First-principles data

According to r2SCAN meta-GGA, Cs3GaWO6 in P2 has a net moment of 0.00 μB per atom.
According to r2SCAN+rVV10, RbAgSe in Cmcm has a net moment of 0.00 μB per atom.